Simulation summary

α-cristobalite SiO2(101) with 4.9 single silanols per nm², reaction O-AlMe(OiPr)* + NH2 → O-AlMe(OCMe2)* + NH3 (hydrogen abstraction by a radical; following O-H* + AlMe2(OiPr) → O-AlMe(OiPr)* + CH4; the grafted Al is bonded to one O and one OH of the surface), 1.63 nm² cell by HSE06-D3(BJ)//r2SCAN+rVV10 (remark: not checked against measurements; no other adsorption site was searched) -> adsorption energy before reaction (negative if bound) -0.75 eV
V_In near the Al2O3/In-terminated InP(001) interface, 0.2 Å into the InP from interface 1, the upper cation-terminated (001) face of InP against Al2O3, at a site bonded to 3 O + 2 P, Fermi level at the VBM of InP, against tetragonal In by DFT (r2SCAN) (remark: one site in one model; not converged with the cell's size; not checked against measurements) -> formation energy (charge -3) 5.92 eV
a-Ga-Zn-O (cation ratio Ga:Zn = 2:1), Ga atom (bonded to 4 O; 3.20 Å from the defect) at an O vacancy (charge 0; the missing O was bonded to 2 Ga and 1 Zn; nearest metals Ga at 1.5 Å, Ga at 1.6 Å, Zn at 2.4 Å, Zn at 3.1 Å and Ga at 3.2 Å) by DFT (r2SCAN) (remark: such values missed their lab check; a learned potential made the glass) -> quadrupole coupling C_Q of ⁷¹Ga 19.0 MHz, field-gradient asymmetry η 0.25
gas-phase dissociative electron attachment e⁻ + InCl2(NEtMe) → InCl(NEtMe) + Cl⁻ by CCSD(T)//ωB97X-D3(BJ) (remark: not checked against measurements) -> thermochemical threshold energy at 0 K 0.23 eV
wurtzite ZnS with 41.7% Mg on the cation sublattice, 0 GPa, one Zn28Mg20S48 quasirandom supercell, lowest of the unconstrained ferroelectric switching paths found, 48 formula units by r2SCAN+rVV10 -> volume per cation site (at the transition state) 42.20 Å³, c/a ratio (at the transition state) 1.632, calculated band gap (at the transition state) 3.04 eV
Nb at the Rh/TiN coincidence phase boundary with (111) planes facing each other and Ti-terminated TiN, substituting on the most compressed Rh site, one solute atom per 1.00 nm², matched at 16:13 surface cells, rotated by 13.9°, TiN strained by -0.4% and -0.4% by DFT (r2SCAN) (remark: not checked against measurements; an idealized interface, with no sites tried inside the TiN) -> segregation energy from a substitutional site in bulk Rh (negative if bound) 0.33 eV
amorphous oxide with a metal composition of In:Ga:Zn = 2:3:1, O atom (bonded to 2 In and 2 Ga; 3.03 Å from the defect) at interstitial H (charge -1; as a hydroxyl; nearest metals Ga at 2.3 Å, Ga at 2.3 Å, Ga at 2.7 Å, In at 2.8 Å and In at 2.9 Å) by DFT (r2SCAN) (remark: not checked against measurements; a learned potential made the glass; metals trap two of the electrons, and in HSE06 such forms are almost never as stable as charge +1; without the cell's charged background, about 0.2 eV higher per unit of positive charge; with the core hole its sign may differ) -> initial-state O 1s binding-energy shift (relative to its element's mean in the defect-free film) 0.25 eV, initial-state O 1s binding-energy shift (relative to the same atom without the defect) -0.06 eV
GaN(10-10) with one NH2 on each top Ga and one H on each top N, after adsorption of 4.1 HF per nm², reaction HF(g) → HF(surface, split or whole), 0.99 nm² surface cell by RPBE//r2SCAN+rVV10 (remark: not checked against measurements) -> mean reaction energy (from zero up to this coverage) -0.95 eV, mean reaction energy (from 2.0 per nm² up to this coverage) -0.71 eV
cyclo[CCCHCHCH]* on Co/Si-terminated CoSi2(110) by rev-vdW-DF2 (remark: the surface itself rearranges) -> net Bader charge on the adsorbate -1.57 e, work function change on adsorption (one adsorbate per 1.21 nm²) -0.49 eV, highest harmonic wavenumber of the adsorbate 3134 cm-1
initially unpassivated palladium (111) surface with bromine adsorbed to an areal density of 3.8 atoms/nm², 0.79 nm² surface cell by r2SCAN+rVV10 (remark: from a provisional projection; its electronic state is in doubt; r2SCAN+rVV10's magnetism here may be an artefact) -> mean ICOHP of the intact back bonds to Pd before the modification (surface Pd bonded to 1 Br of the added atoms) -0.91 eV, mean ICOHP of the intact back bonds to Pd after the modification (surface Pd bonded to 1 Br of the added atoms) -0.86 eV
monoclinic HfO2(001) sandwiched between Ti3AlC(001) electrodes, added Cl atom (bonded to 1 Ti at 2.43 Å and 3 Hf at 2.43 to 2.95 Å; 2.2 Å into the monoclinic HfO2(001) from the electrode's outer plane) at Cl on O's site (2.2 Å into the monoclinic HfO2(001) from the electrode's outer plane) in a stack by PBEsol ΔSCF on r2SCAN geometries (remark: atoms' shifts narrowly missed their lab check; one small model of the interface; the stack's own moments are left out; the oxide's binding energies are probably too high) -> core-level Cl 2p3/2 binding energy (from the Fermi level, calibrated to one measured line) 200.35 eV
NH2/NH-terminated amorphous Si3N4 after structural rearrangement, recoil ejection of N from the surface, individual trajectory of nitrogen recoiling perpendicularly outward from 2.80 Å below the slab's highest atom, initial kinetic energy 11.79 eV, 3 N–Si bonds to the surface, 0 K, 1.16 nm² cell by r2SCAN molecular dynamics (remark: a learned potential made the glass) -> force pulling the N back (at 4.35 fs) 6.97 eV/Å, force pulling the N back (at 9.57 fs) 8.87 eV/Å, force pulling the N back (at 17.35 fs) 2.49 eV/Å, force pulling the N back (at 27.85 fs) 1.11 eV/Å, force pulling the N back (at 41.35 fs) 0.33 eV/Å, force pulling the N back (at 57.85 fs) 0.15 eV/Å